Computed values

beta-N4Si3, (Ti_{Si} + C_{Si}) complex, charge -3, spin 1/2, about C1 symmetry, nucleus: N with 1 C at 1.43 Å, 1 Si at 1.70 Å and 1 Ti at 1.91 Å, 1.91 Å from the atom with the most spin
functional: r²SCAN on HSE06 geometries
remark: in a test radical the isotropic part was over 25% off the all-electron value
a_iso(¹⁴N): -6.26 MHz
¹⁴N dipolar HFCC A_dip (A∥ = A_iso + 2A_dip): -0.81 MHz

GaN, (In_{Ga} + Fe_{Ga}) complex, charge +1, spin 2, about Cs symmetry, nucleus: N with 1 Fe at 1.94 Å and 3 Ga at 1.98 to 1.99 Å, 1.94 Å from the atom with the most spin
functional: DD-PBE0 on HSE06 geometries
a_iso(¹⁴N): 5.05 MHz
¹⁴N dipolar HFCC A_dip (A∥ = A_iso + 2A_dip): -1.15 MHz
C_Q(¹⁴N): 0.75 MHz
N↑ − N↓ in the atom's Voronoi cell: 0.103 electrons

AlN, (Ti_{Al} + Hf_{Al}) complex, charge +1, spin 1/2, about Cs symmetry, nucleus: N with 3 Al at 1.88 to 1.93 Å, 1 Ti at 2.04 Å and 1 Hf at 2.90 Å, 2.04 Å from the atom with the most spin
functional: r²SCAN on HSE06 geometries
remark: in a test radical the isotropic part was over 25% off the all-electron value
a_iso(¹⁴N): -0.23 MHz
¹⁴N dipolar HFCC A_dip (A∥ = A_iso + 2A_dip): 1.92 MHz

h-BN, (O_{N} + B_{N}) complex, at the measured lattice, charge 0, spin 1/2, about C1 symmetry, nucleus: N with 3 B at 1.44 to 1.45 Å, 3.25 Å from the atom with the most spin
functional: DFT-HSE06
a_iso(¹⁴N): 3.37 MHz
¹⁴N dipolar HFCC A_dip (A∥ = A_iso + 2A_dip): 0.84 MHz
C_Q(¹⁴N): -0.11 MHz
asymmetry parameter η: 0.15
N↑ − N↓ in the atom's Voronoi cell: 0.017 electrons
s-projected spin magnetization within the atom's PAW sphere: 0.001 electrons